Simulation summary

Crystal & Space group & System & Theory & Remark & Result \\
\hline
SnPtTe4 & No. 10 & - & PBE+D3(BJ) & - & shortest Sn–X distance (X in the first shell) 2.962 Å; longest center-to-vertex distance in the Sn coordination polyhedron 2.990 Å \\
AsNbO4 & No. 115 & constrained to the SbNbO4 lattice & DFT-PBEsol & - & mean nearest-neighbor separation 2.032 Å; mean distance between the arsenic site and the 8 closest atoms 2.279 Å \\
MnRh2O4 & No. 227 & - & DFT-PBEsol & - & ΔE_f -0.95 eV atom⁻¹ \\
ScGaB2N4 & P-42m & +0.8% uniaxial strain along [110] & DFT-PBEsol & - & calculated bandgap energy 2.20 eV \\
Nb3Ni3C & No. 227 & - & DFT-PBE & - & magnetic moment 0.00 μ_B/atom \\
AlBN2 & No. 25 & - & r2SCAN+D3(BJ) & - & longest center-to-vertex distance in the B coordination polyhedron 1.549 Å \\
CaY2CrO6 & No. 148 & - & DFT-PBEsol & - & unit cell dimension a 5.682 Å; c lattice constant 13.36 Å; mass density 4.880 g/cm3; mean nearest-neighbor separation 2.015 Å; shortest Ca–X distance (X in the first shell) 2.280 Å; longest center-to-vertex distance in the Ca coordination polyhedron 2.280 Å \\
WMo2ReS8 & No. 25 & uniaxial [001] strain of -1.5% & PBE+D3(BJ) & - & longest center-to-vertex distance in the S coordination polyhedron 2.424 Å; average Poisson strain 0.272 % \\
Ga2AlAs2Sb & Imm2 & - & DFT (r2SCAN) & - & ΔE_f -0.38 eV atom⁻¹ \\
rutile GeO2 & P42/mnm & -1% uniaxial strain along [001] & DFT-PBEsol & - & average Poisson strain 0.365 % \\
Zr3TaS8 & No. 10 & - & GFN1-xTB (tight binding) & doubtful: it relaxed to a cell whose proportions differ from the given one's by over 8% & density of states within about 0.4 eV of the Fermi energy 0.422 states/eV per atom; modulus of rigidity (Hill average) 19.21 GPa; polycrystalline Young's modulus (Hill) 50.51 GPa; ν_VRH 0.315 \\
tetragonal PbTiO3 & No. 99 & constrained to the BaTiO3 lattice & GW (G₀W₀@PBE) & - & calculated smallest direct gap 3.767 eV \\